Computed values

## Mg2VO3 in C2/m, neutral Mg on the vanadium site, periodic cell with 48 atoms
GGA-PBEsol results
average displacement of first-nearest-neighbor atoms away from the defect site: -0.027 Å
maximum displacement of a host atom from its unrelaxed position: 0.213 Å

## La2Pt3PdSn2 in P3m1, neutral La vacancy (8-fold site), periodic cell with 32 atoms
r²SCAN results
average displacement of first-nearest-neighbor atoms away from the defect site: -0.030 Å
maximum displacement of a host atom from its unrelaxed position: 0.480 Å